Calculations on LiNbO3-type MgSnO$_3$ with HSE06 yield a net spin moment of 0.00 μB per atom.

With r²SCAN+rVV10, we obtain for CsGa(SeO$_4$)$_2$ in #147 a net spin moment of 0.00 μB per atom.

With r²SCAN, we obtain for YAlO3 in C2/c a net spin moment of 0.00 μB per atom.

Calculations on Sr$_4$La$_3$Pd$_{17}$ in #215 with r²SCAN yield a net spin moment of 0.00 μB per atom.